Computed values

Compound & Symmetry & System & Functional & Remark & Result \\
\hline
IrCo2NiGa4(10-10) surface & R-3m, rhombohedral & 3.6 Å thin film & HSEsol & - & N(E) within ~0.2 eV of E_F 0.355 states/eV per atom; spin polarization near the Fermi level 8.99 %; largest single-site spin moment (m_max) 2.025 μB \\
AgCuSn & I4/mmm & (100) surface, 8.2 Å film & r2SCAN & doubtful: the cells may differ in a second way, such as a distortion that only some of them made, so their differences needn't come from the stated change & N(E) within ~0.2 eV of E_F 0.344 states/eV per atom \\